Computed values

compound, space group, method, E_form [eV per atom]
Ta7Ir, I4/mmm, r²SCAN, -0.24